DFT results

Ba1 In1 P1 (#62) by DFT (r2SCAN) -> a 7.710 angstrom, b-axis lattice constant 5.030 angstrom, lattice constant c 9.420 angstrom
double perovskite MgLa₂GeO₆, indium replacing germanium (In(Ge)), site fraction 1/4 by hybrid DFT (HSE06) -> calculated largest energy gap near the Fermi level 5.749 eV, calculated energy of the lowest unoccupied state relative to the highest occupied state 0.000 eV, total spin magnetic moment of the cell 1 μ_B, maximum site-projected spin moment 0.084 μ_B
ordered Cd₀.₄Zn₀.₆Se (#119), (1 0 0) facet, slab thickness = 8.2 Å by hybrid DFT (HSE06) -> EA 3.8 eV
Cu4 Mn1 Sc5 (#123), (1 1 0) facet, slab thickness = 9.0 Å by hybrid DFT (HSE06) -> WF 3.6 eV
ZrTa2Pt2Se10 (P-3m1), neutral Se vacancy (site 5 of 5), 45-atom cell by OFR2 -> electronic DOS in a window of about ±0.4 eV centered on the Fermi energy 0.346 states/eV per atom
Ba4 In6 Sr1 (#187), neutral nitrogen interstitial defect (Nᵢ), supercell size: 33 atoms, reference: pure elements by PET-MAD-S 1.6 (machine-learned potential) -> formation energy E_f -0.9 eV
Co1 V5 (#65), (0 1 0) facet, slab thickness = 6.1 Å by HISS -> calculated electronic band gap 0.0 eV
La1 O6 Os1 Rb2 (#225), scandium replacing lanthanum (Sc(La)), site fraction 1/4 by SevenNet-l3i5 (machine-learned potential) -> energy of substitution 1.1 eV